Simulation summary

the gas-phase ligand exchange Ru(CH2CHCH2)2(cod) + BH3 → RuH(CH2CHCH2)(cod) + BH2CH2CHCH2, cod: 1,5-cyclooctadiene
functional: ωB97X-D3(BJ)
Ru-H bond length in the first product (bond formed by the reaction): 1.53 Å
MBO(Ru–H) for the new bond in the first product: 0.92
Hirshfeld charge of Ru in the first product: 0.35 e
length of the newly formed B–C bond in the second product: 1.57 Å
Mayer bond index for the B-C bond formed in the second product: 1.07
Hirshfeld charge on B in the second product: 0.10 e